r²SCAN gives 2H-copper indium oxide a computed smallest direct gap of 1.18 eV.

HSE predicts that orthorhombic BaYCuTe3 in Cmcm has a computed smallest direct gap of 1.51 eV.

HSE gives orthorhombic CsBaSb in Pnma a computed smallest direct gap of 1.89 eV.

HSE predicts that monoclinic LiTl3Cl6 in P21/c has a computed smallest direct gap of 2.63 eV.

HSE predicts that triclinic BaSeS in P-1 has a computed smallest direct gap of 1.99 eV.

HSE gives rhombohedral Tl2ZnSiO4 in R3 a computed smallest direct gap of 3.73 eV.

HSE gives SrLuCuSe3 in Cmcm a computed smallest direct gap of 2.17 eV.

HSE gives monoclinic Na3AlS3 in P21/c a computed smallest direct gap of 4.27 eV.